DFT results

Within GGA-PBEsol, BaCe4Y4 (space group I4/mmm) is found to have a compression modulus of 34 GPa.

N2 W1 Zn1 (space group #194) was studied in GGA-PBEsol, where its compression modulus equals 286 GPa.

Within LDA, CoNi3Cu4 (space group P-4m2) is found to have a compression modulus of 221 GPa.

Ag1 Cu2 Pd1 (space group #123) was studied in GGA-PBEsol, where its compression modulus equals 162 GPa.

CsCrAs2S7 (space group C2) was studied in SevenNet-l3i5 (machine-learned potential) (remark: not the ground state), where its compression modulus equals 11 GPa.

Within GGA-PBEsol, Ga3 Mn1 Ni2 (space group #123) (on the lattice of MnNi2Al3) is found to have a compression modulus of 171 GPa.

Within r²SCAN, YW4Cu3O12 (space group Im-3) (on the lattice of YCr4Cu3O12) is found to have a compression modulus of 405 GPa.

Within r2SCAN+D3(BJ), AuS (space group C2/m) is found to have a compression modulus of 32 GPa.

Cr5 Ni1 (space group #65) was studied in PET-OMat-S (machine-learned potential), where its compression modulus equals 164 GPa.

Within GGA-PBEsol, Ga2 Pd1 Pt1 Ti2 (space group #187) is found to have a compression modulus of 170 GPa.

Within vdW-DF2, Al2 Pt1 Rh1 (space group #123) is found to have a compression modulus of 159 GPa.

In5GaAl2Sb8 (space group Cm) was studied in PET-OMat-S (machine-learned potential) (remark: doubtful: it relaxed to a cell whose proportions differ from the given one's by over 8%), where its compression modulus equals 50 GPa.